Formula, Symmetry, Case, Theory, Remark, Work function [eV]
Ti5Te4 (110), I4/m, thickness t = 21.4 Å, HISS, -, 3.87
Ti2Cu3Al (100), Cmmm, thickness t = 8.3 Å, BEEF-vdW, -, 4.39
MnNi5 (100), Cmmm, thickness t = 3.5 Å, vdW-DF2, -, 4.98
Sc3Pt2Ag3 (10-10), P-62m, thickness t = 18.8 Å, r2SCAN+SOC, -, 3.69
Y2ZnGa3 (11-20), P3m1, thickness t = 6.5 Å, DFT-PBEsol, -, 4.11
BaRh2In (10-10), R-3m, thickness t = 8.0 Å, MS-PBEl, -, 3.18
CoNi4Cu3 (11-20), P3m1, thickness t = 3.7 Å, DFT-PBEsol, -, 4.58
ZrPdIn2 (110), P4/mmm, thickness t = 9.1 Å, HISS, -, 4.24
Au3Ge2 (010), P-1, thickness t = 5.3 Å, DFT (LDA), -, 4.81
NbAu4 (101), I4/mmm, thickness t = 11.4 Å, r2SCAN+SOC, -, 4.84
TaFeTe2, P3m1, "sheet, 2 layers", PBEsol+SOC, doubtful, 4.38
Pd4NiAl5, P4/mmm, "(110) surface, 6.3 Å film", r2SCAN+rVV10, -, 4.85
Zr2CoGa3, -, "(10-10) surface slab, film thickness ~9 Å, plane indexed on the ordered lattice, Sn replacing the outermost Ga atoms", hybrid DFT (HSE06), -, 3.84
MnCo5 (110), P4/mmm, thickness t = 5.2 Å, hybrid DFT (HSE06), doubtful, 4.16
YScPd2Ga2 (11-20), P-3m1, thickness t = 4.4 Å, WC, -, 3.94
Hf6CuZn5 (001), Immm, thickness t = 20.7 Å, DFT-PBEsol, -, 4.40